amorphous In-Zn oxide (In:Zn = 1:2), O atom (of a hydroxyl; neighbours Zn at 1.99 Å (which has 4 O), In at 2.23 Å (6 O), In at 2.35 Å (5 O); H at 0.980 Å; 0.98 Å from the defect) at interstitial H (charge -1; as a hydroxyl; nearest metals Zn at 2.2 Å, Zn at 2.2 Å, Zn at 2.6 Å, In at 2.7 Å and In at 2.9 Å)
functional: LAK ΔSCF on r²SCAN geometries
remark: a learned potential made the glass; it may ionize in a larger cell; metals trap two of the electrons, and in HSE06 such forms are almost never as stable as charge +1; without the cell's charged background, about 0.2 eV higher per unit of positive charge
O 1s core-level shift (CLS) from the mean O binding energy in the pristine film: 1.66 eV

(101̄4) CoCl₂ with one additional CoCl₂ unit, reaction CoBr* + Cl* → CoClBr(g) at the added Co atom (originally bonded to 4 Cl), 1.49 nm² cell
functional: HSE06-D3(BJ)//r²SCAN+rVV10
remark: not checked against measurements
desorption energy of the volatile etch product: 1.45 eV

tetragonal lead titanate (P4mm), phosphorus replacing oxygen, on the 2c site with 2 Ti neighbours at a mean 1.97 Å
functional: HSE06 hybrid DFT
remark: the host's gap is unsure; not checked against measurements
(5+/1−) charge transition level above the VBM: 1.81 eV
(5+/1−) charge transition level below the CBM: 1.30 eV

clean (110)-oriented InP surface, neutral Al atom on In's site, 1.47 nm² cell
functional: r²SCAN+rVV10
avg. Al-host bond length (top atomic layer): 2.34 Å
avg. Al-host bond length (Al in atomic layer 2): 2.40 Å
average bond distance ⟨r⟩ to the surrounding host atoms for Al in the third atomic plane: 2.40 Å
mean length of the Al atom's bonds to the host in the fourth atomic layer: 2.40 Å
mean Al-host bond distance (Al in the 6th atomic layer): 2.40 Å

Al(100) without adsorbates, one impact of a neutral 25 eV Ar atom, incident along the normal, on a line that passes 1.06 Å from Al at the top and 1.96 Å from Al at the top, slab at 0 K, depths below the host's highest atom, negative above it
functional: r²SCAN molecular dynamics
remark: one trajectory, not a mean
depth of the impinging particle after 36 fs of simulation time: -0.45 Å
depth of the impinging particle after 49.9 fs of simulation time: 0.17 Å
depth of the impinging particle after 131.7 fs of simulation time: 0.47 Å
depth of the impinging particle after 201.9 fs of simulation time: -0.80 Å
depth of the impinging particle after 229.1 fs of simulation time: -1.44 Å
depth of the impinging particle after 283.7 fs of simulation time: -2.81 Å

O_C near the interface of SiO₂ with the polar (0001) and (000-1) faces of 4H-SiC, 3.6 Å into the 4H-SiC from interface 2, the C face, (000-1), of 4H-SiC against SiO2, at a site bonded to 4 Si
functional: HSE06 hybrid DFT
remark: one site in one model
total spin magnetization in charge state -1: 1 μB
shortest bond distance from the O atom, to a neighbouring Si, charge state -1: 1.826 Å
intrinsic atomic orbital charge, O atom, q = -1: -0.82 e
highest Hirshfeld atomic spin density, on Si, q = -1: 0.09 μB

amorphous indium gallium zinc oxide with an atomic ratio of In:Ga:Zn = 1:3:6, O atom (bonded to 1 Ga and 3 Zn at 1.85 to 2.16 Å), defect-free, quenched sample 5
functional: HSE06 on r²SCAN geometries
remark: such values missed their lab check; a learned potential made the glass
oxygen-17 quadrupolar coupling C_Q: 3.21 MHz

GeH4 adsorbed on hydroxylated rutile SnO2(110), with 4.7 terminal OH and 4.7 bridging OH per nm², coverage 0.78 per nm², intact
functional: r²SCAN+rVV10
smallest interatomic distance between non-bonded adsorbate Ge and surface O atoms: 3.19 Å
largest change in Ge–H bond distance upon adsorption: 0.005 Å

uncovered (110) surface of GeO₂ with the rutile structure, ordered monolayer of the carboxylic acid C5H10O2 (R-COOH → RCOO* + H*, R = butyl, H* on a surface anion)
functional: rev-vdW-DF2
remark: this kind of calculation missed its lab check; sensitive to the slab's thickness; at one density or more, protons moved, so the layer isn't quite the equation's product
surface density that minimises the energy per adsorbed molecule (2.8, 3.74 and 4.2 compared): 2.80 molecules/nm²

WC (P-6m2), P migration by the interstitial mechanism, at rest P takes a site of C and pushes that atom out
functional: r2SCAN meta-GGA
remark: not checked against measurements; the small cell strains the interstitial, raising its energy; the small cell strains the saddle, raising its energy; one hop wasn't confirmed by a DFT saddle, so a barrier may be higher
migration energy for three-dimensional diffusion excluding zero-point energy: 4.44 eV
migration energy for three-dimensional diffusion including zero-point energy: 4.44 eV

Si(100)-(2×1), with one NH2 and one H on each dimer, and every NH2 on the same side of the row, Cl atom (bonded to Si; one of 6 alike) of intact adsorbed Si2Cl6, coverage 0.85 per nm²
functional: r²SCAN on r²SCAN+rVV10 geometries
Bader charge on Cl in the ground state: -0.74 e
net Bader charge of the core-ionized chlorine atom, core-hole charge included: -0.01 e
Bader electrons gained by the adsorbate upon core-hole creation (overestimates the charge transfer): 0.13
initial-state ΔBE(Cl 2p3/2) range across like atoms (max − min): 0.35 eV

Ti_Zn-doped Zn₂SnO₄ (P₄₁₂₂) at 3.12% Zn-site occupancy, 7.7×10²⁰ cm⁻³, periodic array of neutral dopants, site beside 6 O, at the undoped r2SCAN lattice, no spin-orbit coupling
functional: TASK on r²SCAN geometries
remark: not checked against measurements
penetration of the Fermi level into the rigid conduction band of the undoped host filled with as many electrons: 0.888 eV
density of states at EF with the host bands unperturbed and EF shifted to give the same electron concentration: 1.6e+21 per eV per cm³

ZrO₂ in the amorphous state, reaction Zr-O + H2S → Zr-SH + H-O of one molecule with one Zr-O bond, at one 2.23 Å bond picked for a low transition state, with the attacked Zr bonded to 6 O, and the leaving O to 4 Zr at angles of 96°, 100° and 121° to the bond
functional: r²SCAN+rVV10
remark: this method missed its lab check on reaction energies; a learned potential made the glass; other bonds change too; the search is unsure in glasses with a metal; the attacked bond doesn't fully break
reaction energy ΔE referenced to the isolated molecule and the bare glass, negative if favorable: 0.33 eV

uncovered (111) face of copper, C atom (bonded to 2 C, and to 3 Cu of the surface; one of 2 alike) of intact adsorbed 3-hexyne, coverage 0.67 per nm²
functional: PBEsol ΔSCF on r²SCAN+rVV10 geometries
remark: its lab check passed, but had no case like this
C 1s core-level binding energy relative to EF (calibrated against one experimental peak): 283.93 eV

reaction Ir(hfac)(CO)₂* → Ir(CF₃C(O)CC(CF₃)O)(CO)₂* + H* on Ir(211) precovered with 7.7 NH per nm², 1.82 nm² cell, hfac: hexafluoroacetylacetonate
functional: harmonic transition-state theory on r²SCAN+rVV10//rev-vdW-DF2
remark: the same calculation in rev-vdW-DF2 missed its lab check on clean surfaces' barriers; the barrier may be far too high, as the path may not begin at the reactant's lowest pose; may be too fast, as any rise to the separated fragments isn't counted
log10 of the reactive sticking coefficient at 300 °C, neglecting site blocking by the layer: 0.0

the gas-phase protolysis NiCp(NO) + HI → NiI(NO) + CpH
functional: ωB97X-D3(BJ)
remark: spin-contaminated
length of the first reactant's nickel–carbon bond undergoing reaction: 2.14 Å
Mayer bond order of the reacting Ni-C bond in the first reactant: 1.74
Hirshfeld charge q_Ni in reactant 1: 0.17 e